GGA-PBEsol gives orthorhombic SnCd3S4 (Cmmm) an atomic volume of 21 Å^3/atom.
DFT-LDA predicts that TaW3 (Fm-3m) has an a-axis length of 6.311 angstrom, a crystallographic density Dx of 19.36 g/cm3 and an average nearest-neighbor distance of 2.733 angstrom.
rev-vdW-DF2 gives trigonal Mo2SSeTe2 (P3m1) (+1% (0001) biaxial strain) an atomic volume of 23 Å^3/atom.
GGA-PBE gives monoclinic SnGeSiS6 (Cc) (at a pressure of 1 GPa) an electron effective mass m* of 0.54 mₑ.